compound, case, method, remark, result
3C-SiC, "lithium substituting for carbon, charge +1, 2 unpaired electrons, Li relaxed off the site, like an interstitial beside a vacancy", HSE06 (partly with r2SCAN force constants) + T-matrix, "not checked against measurements; the defect's scattering is probably a little low; a charged defect's resonance can depend on the cell's size; leaves out scattering by the defect's spin or reorientation; from a small supercell, whose images affect the defect strongly; rough, as a distortion around the defect is nearly unstable", "lowest resonant phonon-scattering frequency, sharp or broad, from the scattering phase shifts 2.0 THz"
a-InGaZnO₄ at a low density of 4.75 g/cm³, "O atom (bonded to 2 In and 2 Zn; 2.68 Å from the defect) at an O vacancy (charge +2; the missing O was bonded to 3 In and 1 Ga; nearest metals In at 2.0 Å, In at 2.2 Å, Ga at 2.4 Å, In at 2.8 Å and Zn at 3.6 Å)", r²SCAN, "not checked against measurements; a learned potential made the glass; includes a lasting rearrangement of the glass; without the cell's charged background, about 0.2 eV higher per unit of positive charge; with the core hole its sign may differ", initial-state oxygen 1s core-electron binding energy minus its mean value in the film without defects 0.42 eV; change in the atom's initial-state O 1s binding energy on introducing the defect 0.18 eV
precursor complex in the gas-phase ligand metathesis of W(CH₃)₃F₃ with Al(CH₃)₃ giving W(CH₃)₄F₂ and Al(CH₃)₂F, singlet, ωB97X-D3(BJ), -, relative entropy at 298 K and 1 bar (vs. separated reactants) -175.9 J/(mol K); net charge of the first reactant fragment from Hirshfeld population analysis 0.29 e
reaction AlH₃I(a) + Cu(a) → AlH₂I(a) + CuH(a) on Al/Cu-terminated (101) θ-CuAl₂, -, RPBE//rev-vdW-DF2, this method puts whole depositions too far uphill, "reaction energy relative to isolated adsorbed species, without coadsorbate interactions -0.26 eV"
β-Si3N4(0001) with 6.0 F and 6.0 NH per nm², "etch step (*N)2SiF2 + FNO(g) → (*N)SiF3 + *N(NO) (FNO breaking the Si-N back bond; once the site has reacted with 1 HF; the site also has a dative bond to *NH2), 1.50 nm² cell", rev-vdW-DF2//r2SCAN+rVV10, not checked against measurements; other bonds change too, reaction energy at the most favourable site found (product relative to separated reactants) -0.56 eV
Zr(CH₃CH(CH₂)CH₃)Cl₃_ads → ZrCl₃_ads + CH₃CH(CH₂)CH₃_ads on Al-terminated D023-ZrAl₃(110), -, harmonic transition-state theory on optB88-vdW//rev-vdW-DF2, the same calculation in rev-vdW-DF2 missed its lab check on barriers, "200 °C forward rate constant, log10(k/s⁻¹) 8.3; 300 °C forward rate constant, log10(k/s⁻¹) 9.4; 400 °C forward rate constant, log10(k/s⁻¹) 10.1; log10 of the reverse rate constant in s⁻¹ at 300 °C, per site at unit coverages 11.2"
bare W(110), "F atom (bonded to 2 W of the surface; one of 3 alike) of the adsorbed product of the step WF4* → WF3* + F* (earlier: WF6 dissociates at its bond to F, then the fragment gives F to the face), coverage 0.88 per nm²", r2SCAN+rVV10, the product may have lower forms, closest F–W contact distance to the surface 2.10 Å; F-W bond length to surface (max) 2.12 Å; height h above the top non-H atom of the adsorbate-free slab 1.6 Å
"freestanding ZrO₂ membrane with (101) faces and 6 cation layers, derived from the tetragonal P42/nmc polymorph", "indexed on a 3.6 × 3.6 × 5.2 Å cell, with 2 H2O taken up on each face, doped with 2 N for O and 1 O vacancy per 45 Å² cell, dopants in the second cation layer", r2SCAN on r2SCAN+rVV10 geometries, not checked against measurements; includes a lasting rearrangement of the host, solution energy with NH₃ consumed and H₂O released 2.617 eV per N